r2SCAN gives Zr2TcRu in Fm-3m a volume of 17.4 Å^3/atom.
diffusion Monte Carlo on cohesion (with LDA's fixed nodes) gives Be₂Si₂AsP₃ in C2 an E_coh (DMC) of 4.07 eV atom⁻¹.
AFQMC on cohesion (with the RPA's size correction) gives Ca₃N₂ in P-3m1 a cohesive energy from auxiliary-field quantum Monte Carlo of 3.763 eV atom⁻¹ and a fraction of the cohesive energy due to electron correlation of 51 %.
r2SCAN+rVV10 predicts that the Cs₂TeS₄(22-1) surface in C2/m has a surface energy γ of 0.30 J/m^2.
HSE06 gives InAsTe3 in R3m a calculated minimum direct band gap of 0.92 eV.
G₀W₀@r2SCAN, before the exciton predicts that LiLa2SbO6 in P21/c has a calculated G0W0 band gap without excitonic effects of 6.98 eV.
HSE06 predicts that MgCdSe2 in P-4m2 has a calculated minimum direct band gap of 2.50 eV.
r2SCAN gives SrPd₃Zn₂ in P6/mmm a bulk modulus B0 of 104 GPa.
derived from r2SCAN and from the RPA on formation and cohesion (on r2SCAN's orbitals) gives TiVN in P4/nmm a random-phase approximation energy of formation relative to the DFT value of 0.139 eV atom⁻¹.
r2SCAN gives the (101) surface of BaNi2Zn9 in I41/amd (no spin) a WF of 3.24 eV.
r2SCAN predicts that K4ZnP2 in R-3m has an enthalpy of formation of -0.53 eV atom⁻¹.
r2SCAN gives Ta2Ga5 in P4/mbm an enthalpy of formation of -0.22 eV atom⁻¹.
r2SCAN predicts that Sr₉Cu₂Zn₄O₁₄ in C2/m has an electronic part of the relative permittivity at the r²SCAN level of 3.91.
r2SCAN+U predicts that Ba2GdCu3O6 in P4/mmm has a calculated band gap of 0.82 eV.
the RPA on the bulk modulus (on r2SCAN's orbitals) gives ordered YTe₀.₅S₀.₅ in R3m a bulk modulus in the random-phase approximation of 83.2 GPa.
rev-vdW-DF2 predicts that BiSe₂ in C2/m has an enthalpy of formation of -0.29 eV atom⁻¹.
As measured, TiO(SO4) (phase not stated) has a density of 2.96 g/cm³. r2SCAN gives TiO(SO₄) in P2₁2₁2₁ a density ρ of 2.89 g/cm³, an energy above the convex hull of competing phases of -39 meV per atom and a cohesion energy of 5.32 eV atom⁻¹.
derived from the RPA on formation and cohesion (on r2SCAN's orbitals) gives Nb₂S in C2/m a RPA heat of formation per unit mass of 1.005 kJ/g.
HSE06 predicts that Ca₂FeH₆ in Fm-3m has a calculated band gap of 3.91 eV.
r2SCAN gives Hf₂TiC₃ in P-3m1 a calculated band gap of 0.00 eV.
HSE06 gives Hg2BeTe3 in Cmc21 a calculated band gap of 1.16 eV.
r2SCAN gives the HfTaB₂(013) surface in Amm2 a surface energy γ of 3.11 J/m^2.
r2SCAN+rVV10 predicts that LiTlCl₂ in Cmcm has a bulk modulus B0 of 26 GPa.
r2SCAN predicts that the CaAg₂O₄(211) surface in I4₁/a has a surface energy γ of 1.17 J/m^2.
r2SCAN+DMFT at 1200 K gives Li₉V₅Si₂O₁₆ in P-1 (double counting: following, bands: r2scan, kelvin: 1200) a proportion of states on the magnetic ions at the poorer edge of the DMFT band gap, defined as 0 if the gap is absent or set by a broad band of 89 %.
HSE06 predicts that Ag₄HfTe₄ in Pbam has a calculated minimum direct band gap of 0.54 eV.
r2SCAN predicts that K₂ZnH₄ in Pnma has an enthalpy of formation of -0.33 eV atom⁻¹.
r2SCAN+rVV10 gives wurtzite LaN in P63mc a net spin moment of 0.00 μ_B/atom.
HSE06 gives K2HgSe2 in I4/mmm a calculated band gap of 2.49 eV.
PBEsol+DMFT at 600 K with a fixed double counting predicts that MAB phase Mn₂AlB₂ has a proportion of states on the magnetic ions at the poorer edge of the DMFT band gap, defined as 0 if the gap is absent or set by a broad band of 0.00 %.
r2SCAN predicts that Ca₃Fe₂O₇ in Cmc2₁ has a density ρ of 4.22 g/cm³, an energy above the convex hull of competing phases of 2 meV per atom, a cohesion energy of 5.39 eV atom⁻¹ and a Fermi-level density of states of 0.16 per eV per atom.
r2SCAN+U predicts that FeTi2O2(PO4)2 in P21/c (remark: the magnetic order is undecided) has a net spin moment of 0.27 μ_B/atom.